Calculated properties

## Al3InO6 in Cm
PBEsol+D3 results
remark: doubtful: it includes the strain energy of another functional's geometry
mixing energy relative to In₂O₃ and Al₂O₃ in the C2/m structure: 39.83 meV atom⁻¹